Simulation summary

crystal & space group & functional & remark & alloy formation enthalpy from the Pnma parent compounds KLiTe and KLiSe [meV per atom] \\
\hline
K4Li4TeSe3 & Pm & CAM-B3LYP & doubtful: it includes the strain energy of another functional's geometry & 9.709 \\